[r²SCAN] H4Li2Pt [I4/mmm, No. 139], neutral lithium-site vacancy, 28-atom host supercell: mean outward displacement of first-shell atoms from the defect site = 0.106 Å, maximum atomic displacement in the host lattice = 0.133 Å
[r²SCAN] C4GeSi3Sn2 [Cm, No. 8], neutral germanium-on-carbon antisite (site 3 of 4), 30-atom host supercell: mean outward displacement of first-shell atoms from the defect site = 0.267 Å, maximum atomic displacement in the host lattice = 0.294 Å
[GGA-PBEsol] Au5CuSn6 [P-3m1], neutral Sn vacancy (site 3 of 3), 36-atom cell: mean outward displacement of first-shell atoms from the defect site = 0.015 Å, maximum atomic displacement in the host lattice = 0.076 Å
[r²SCAN] BeO4Te [I-4, No. 82], neutral oxygen-site vacancy, 30-atom host supercell: mean outward displacement of first-shell atoms from the defect site = 0.141 Å, maximum atomic displacement in the host lattice = 0.511 Å
[GGA-PBEsol] C6Si5Ti [P3m1, No. 156], neutral silicon-site vacancy (site 2 of 5), 48-atom host supercell: mean outward displacement of first-shell atoms from the defect site = 0.319 Å, maximum atomic displacement in the host lattice = 0.376 Å
[r²SCAN] C5Si4Sn [I-4m2, No. 119], neutral carbon-site vacancy (site 1 of 3), 50-atom host supercell: mean outward displacement of first-shell atoms from the defect site = -0.002 Å, maximum atomic displacement in the host lattice = 0.087 Å
[r²SCAN] MgO3Zn2 [P63mc, No. 186], neutral zinc-on-magnesium antisite, 48-atom host supercell: mean outward displacement of first-shell atoms from the defect site = 0.013 Å, maximum atomic displacement in the host lattice = 0.021 Å
[GGA-PBE] zinc-blende ZnS [F-43m], neutral S vacancy, 32-atom cell: mean outward displacement of first-shell atoms from the defect site = -0.244 Å, maximum atomic displacement in the host lattice = 0.472 Å
[GGA-PBEsol] C4MoTaV2 [C2/m, No. 12], neutral molybdenum-site vacancy, 32-atom host supercell: mean outward displacement of first-shell atoms from the defect site = -0.015 Å, maximum atomic displacement in the host lattice = 0.109 Å
[r²SCAN] Au3Sc [P63/mmc, No. 194], neutral gold-on-scandium antisite, 24-atom host supercell: mean outward displacement of first-shell atoms from the defect site = 0.017 Å, maximum atomic displacement in the host lattice = 0.062 Å
[r²SCAN] AsPd5Tl [P4/mmm, No. 123], neutral thallium-site vacancy, 28-atom host supercell: mean outward displacement of first-shell atoms from the defect site = -0.044 Å, maximum atomic displacement in the host lattice = 0.090 Å
[GGA-PBEsol] Co2Ge2Y [I4/mmm, No. 139], neutral cobalt-site vacancy, 25-atom host supercell: mean outward displacement of first-shell atoms from the defect site = -0.258 Å, maximum atomic displacement in the host lattice = 0.264 Å